ordered GaSe0.5S0.5, sheet / HSEsol (remark: doubtful) / valence band maximum below the vacuum level: 6.6 eV
LuLi2Cl5 (100) surface [I4/m], slab thickness = 8.1 Å / DFT-PBE / valence band maximum below the vacuum level: 7.5 eV
PbBrI [R3m], sheet, 1 monolayer / DFT-r2SCAN (remark: doubtful) / valence band maximum below the vacuum level: 7.1 eV
BiSbTe3, sheet / RPBE (remark: doubtful) / valence band maximum below the vacuum level: 5.0 eV